{"compound": "arsenopyrite-type FeAsSe", "system": "(100) surface, spin polarization neglected", "method": "r2SCAN meta-GGA", "surface formation energy [J/m²]": 0.96}
{"compound": "monoclinic Ta2W3Si10", "space_group": "C2/m, #12", "system": "(001) surface", "method": "r2SCAN meta-GGA", "surface formation energy [J/m²]": 2.28}